Calculated properties

a Si dangling bond (backed by two Si and one O) near the interface of HfSiO4 on Si(001) (0.7 Å into the Si from interface 1, the upper (001) face of Si against HfSiO4, total charge 0, reaction: Si-H + H′2 → Si-H′ + HH′) was studied in r²SCAN + transition-state theory with a kT/h prefactor (remark: one path at one site in one model; the same calculation in HSE06 missed its lab check), where its log10 of the ZPE-corrected forward rate constant in s⁻¹ at 125 °C equals -13.8 and its log10 of the ZPE-corrected forward rate constant in s⁻¹ at 400 °C equals -2.7.
an O vacancy near the interface of amorphous La2O3 on amorphous SiO2 (1.2 Å into the amorphous SiO2 from interface 1, total charge 0, reaction: Si-Si + HF → Si-F + H-Si) was studied in HSE06 + transition-state theory with a kT/h prefactor (remark: one path at one site in one model; may include a change elsewhere in the stack; not checked against measurements), where its log10 of the ZPE-corrected forward rate constant in s⁻¹ at 125 °C equals -5.5 and its log10 of the ZPE-corrected forward rate constant in s⁻¹ at 400 °C equals 2.2.
an O vacancy near the interface of amorphous HfO2 on amorphous SiO2 (1.3 Å into the amorphous HfO2 from interface 2, total charge +1, reaction: H in the O vacancy → the vacancy + H on a nearby anion) was studied in HISS + transition-state theory with a kT/h prefactor (remark: one path at one site in one model; not checked against measurements), where its log10 of the ZPE-corrected forward rate constant in s⁻¹ at 125 °C equals -26.1, its log10 of the ZPE-corrected forward rate constant in s⁻¹ at 400 °C equals -9.9, its zero-point-corrected log10 of the reverse reaction rate in s⁻¹ at 125 °C equals 10.7 and its zero-point-corrected log10 of the reverse reaction rate in s⁻¹ at 400 °C equals 11.8.
a near-interface Si dangling bond with one Si–Si and two Si–O back bonds in a stack of SiO₂ on Si₀.₇₅Ge₀.₂₅(110) coherently strained to Si (1.4 Å into the amorphous SiO2 from interface 1, total charge 0, reaction: Si-H + HCl → Si-Cl + H2) was studied in r²SCAN + transition-state theory with a kT/h prefactor (remark: one path at one site in one model; not checked against measurements), where its log10 of the ZPE-corrected forward rate constant in s⁻¹ at 125 °C equals -2.3 and its log10 of the ZPE-corrected forward rate constant in s⁻¹ at 400 °C equals 4.1.
Within r²SCAN+rVV10 + transition-state theory with a kT/h prefactor, a Si dangling bond (backed by two Si and one Ge) near the interface of HfO2/SiO2 on Si0.75Ge0.25(001) strained to Si (0.4 Å into the Si0.75Ge0.25 from interface 1, the upper (001) face of Si0.75Ge0.25 against SiO2, total charge 0, reaction: Si• + HCl → Si-Cl + H) (remark: one path at one site in one model; the released atom ends up bonded, not free; an end point may not be fully relaxed; not checked against measurements) is found to have a log10 of the ZPE-corrected forward rate constant in s⁻¹ at 125 °C of -1.7 and a log10 of the ZPE-corrected forward rate constant in s⁻¹ at 400 °C of 4.5.
Within RPBE + transition-state theory with a kT/h prefactor, an O vacancy near the interface of amorphous SiO2 on monolayer MoS2 (3.2 Å into the amorphous SiO2 from interface 1, total charge 0, reaction: Si-Si + H2 → Si-H + H-Si) (remark: one path at one site in one model; may include a change elsewhere in the stack; not checked against measurements) is found to have a log10 of the ZPE-corrected forward rate constant in s⁻¹ at 125 °C of -17.9, a log10 of the ZPE-corrected forward rate constant in s⁻¹ at 400 °C of -5.1, a zero-point-corrected log10 of the reverse reaction rate in s⁻¹ at 125 °C of -22.6 and a zero-point-corrected log10 of the reverse reaction rate in s⁻¹ at 400 °C of -7.8.
Within r²SCAN + transition-state theory with a kT/h prefactor, an O-vacancy center near the interface of a nitrided SiO₂ gate dielectric on polar-oriented 4H-SiC (0.4 Å into the amorphous SiO2 from interface 1, the Si face, (0001), of 4H-SiC against nitrided SiO2, total charge 0, reaction: Si-Si + HCl → Si-Cl + H-Si) (remark: one path at one site in one model; may include a change elsewhere in the stack; not checked against measurements) is found to have a log10 of the ZPE-corrected forward rate constant in s⁻¹ at 125 °C of 4.9, a log10 of the ZPE-corrected forward rate constant in s⁻¹ at 400 °C of 8.4, a zero-point-corrected log10 of the reverse reaction rate in s⁻¹ at 125 °C of -8.2 and a zero-point-corrected log10 of the reverse reaction rate in s⁻¹ at 400 °C of 0.7.
Within HISS + transition-state theory with a kT/h prefactor, an O vacancy near the interface of amorphous SiO2 on β-Ga2O3(-201) (0.4 Å into the amorphous SiO2 from interface 1, total charge +2, reaction: H in the O vacancy + H on a nearby anion → the vacancy + H2) (remark: one path at one site in one model; an end point may not be fully relaxed; more than one step, with one saddle converged; the reactants have a lower arrangement; not checked against measurements) is found to have a log10 of the ZPE-corrected forward rate constant in s⁻¹ at 125 °C of 6.5 and a log10 of the ZPE-corrected forward rate constant in s⁻¹ at 400 °C of 9.4.
Within r²SCAN+rVV10 + transition-state theory with a kT/h prefactor, a Si dangling bond (backed by three Si, a centre of the Pb family) near the interface of SiO2 on Si(001) (0.9 Å into the Si from interface 1, total charge 0, reaction: Si-H + H2O → Si-OH + H2) (remark: one path at one site in one model; the reactants have a lower arrangement; not checked against measurements) is found to have a log10 of the ZPE-corrected forward rate constant in s⁻¹ at 125 °C of -1.5 and a log10 of the ZPE-corrected forward rate constant in s⁻¹ at 400 °C of 4.6.
a threefold-coordinated Ge with two Si and one Ge neighbours and an unpaired dangling bond, near SiO₂ on relaxed Si₀.₂₅Ge₀.₇₅(001) (0.9 Å into the Si0.25Ge0.75 from interface 1, total charge 0, reaction: Ge-H → bare Ge + H on a nearby anion) was studied in HISS + transition-state theory with a kT/h prefactor (remark: one path at one site in one model; the same calculation in HSE06 missed its lab check), where its log10 of the ZPE-corrected forward rate constant in s⁻¹ at 125 °C equals -16.4 and its log10 of the ZPE-corrected forward rate constant in s⁻¹ at 400 °C equals -4.2.
Within RPBE + transition-state theory with a kT/h prefactor, a near-interface O dangling bond back-bonded to two Hf for amorphous HfO₂ on monolayer MoS₂ (1.2 Å into the amorphous HfO2 from interface 1, total charge 0, reaction: O-H + H′2 → O-H′ + HH′) (remark: one path at one site in one model; not checked against measurements) is found to have a log10 of the ZPE-corrected forward rate constant in s⁻¹ at 125 °C of -0.1, a log10 of the ZPE-corrected forward rate constant in s⁻¹ at 400 °C of 5.4, a zero-point-corrected log10 of the reverse reaction rate in s⁻¹ at 125 °C of -0.1 and a zero-point-corrected log10 of the reverse reaction rate in s⁻¹ at 400 °C of 5.4.
near-interfacial oxygen vacancy in the Al₂O₃/GaN(0001) system (2.9 Å into the amorphous Al2O3 from interface 2, the N face, (000-1), of GaN against Al2O3, total charge +1, reaction: H in the O vacancy → the vacancy + H on a nearby anion) was studied in r²SCAN + transition-state theory with a kT/h prefactor (remark: one path at one site in one model; not checked against measurements), where its log10 of the ZPE-corrected forward rate constant in s⁻¹ at 125 °C equals -16.0 and its log10 of the ZPE-corrected forward rate constant in s⁻¹ at 400 °C equals -4.0.
Within HSE06 + transition-state theory with a kT/h prefactor, a near-interface Ga dangling bond with three N back-bonds at HfO₂/GaN(0001) (0.7 Å into the GaN from interface 1, the Ga face, (0001), of GaN against HfO2, total charge 0, reaction: Ga• + HF → Ga-F + H) (remark: one path at one site in one model; the released atom ends up bonded, not free; not checked against measurements) is found to have a log10 of the ZPE-corrected forward rate constant in s⁻¹ at 125 °C of 4.8 and a log10 of the ZPE-corrected forward rate constant in s⁻¹ at 400 °C of 8.4.